First-principles data

r2SCAN meta-GGA run on IrK2Rb3O6 (space group #12) finished: EFG Vzz (Ir) = -10.3 ×10²¹ V/m², EFG asymmetry (Ir) = 0.13